Q: What does HSE06 give for MgZn3O4 (space group Pm-3m)?
A: The formation energy is -1.8 eV/atom.